Calculated properties

Crystal	Space group	Theory	Band gap Eg neglecting spin-orbit coupling (r2SCAN) [eV]
Ag3ScF6	#182	r²SCAN	2.13
Na2CeAs2	P-3m1	r²SCAN	0.78
CdSeO3	#62	r²SCAN	3.79
C14H10O2N4	#2	r²SCAN	3.07